Calculations on the transition state of the gas-phase ligand exchange PtH(CH3)2Cp + AlH3 → PtH2(CH3)Cp + AlH2(CH3) (step 1 of the 2-step singlet mechanism) with ωB97X-D3(BJ) yield a Pt–C distance (bond broken in the reaction) of 2.11 angstrom, a Mayer bond order of the Pt–C bond broken in the reaction of 0.74, an Al–H distance (bond broken in the reaction) of 1.60 angstrom, a Mayer bond order of the Al–H bond broken in the reaction of 0.81, a d(Pt–H) for the bond formed by the reaction of 2.40 angstrom and a Mayer bond order of the new Pt–H bond made by the reaction of 0.11.
Calculations on Pt(CH3)2(CO)2 + AlH3 → PtH(CH3)(CO)2 + AlH2(CH3) (gas-phase ligand exchange) with ωB97X-D3(BJ) yield a d(Pt-C) for the reacting bond of reactant 1 of 2.09 angstrom, a Mayer bond order of the first reactant's reacting platinum–carbon bond of 0.88, a Pt Hirshfeld charge (first reactant) of 0.27 e, an Al–H interatomic distance for the bond undergoing reaction in the second reactant of 1.59 angstrom, a Mayer bond index for the Al-H bond that reacts in the second reactant of 0.95 and a Hirshfeld partial charge on the Al atom of the second reactant of 0.49 e.
Calculations on the gas-phase protolysis Pt(CH3)2(cod) + HBr → Pt(CH3)(cod)Br + CH4 (cod: 1,5-cyclooctadiene) with ωB97X-D3(BJ) yield a d(Pt-C) for the reacting bond of reactant 1 of 2.06 angstrom, a Mayer bond order of the first reactant's reacting platinum–carbon bond of 0.93, a Pt Hirshfeld charge (first reactant) of 0.36 e, a H–Br interatomic distance for the bond undergoing reaction in the second reactant of 1.42 angstrom and a Mayer bond index for the H-Br bond that reacts in the second reactant of 0.99.
Calculations on the transition state of the gas-phase ligand exchange PtH2(MeCp)(CH3) + BH3 → PtH3(MeCp) + BH2CH3 (singlet pathway) with ωB97X-D3(BJ) yield a breaking platinum–carbon bond distance of 2.11 angstrom, an order of the breaking platinum-carbon bond from Mayer analysis of 0.78, a breaking boron–hydrogen bond distance of 1.23 angstrom, an order of the breaking boron-hydrogen bond from Mayer analysis of 0.84, a forming Pt–H bond length of 2.08 angstrom and a MBO(Pt···H) for the bond being formed of 0.09.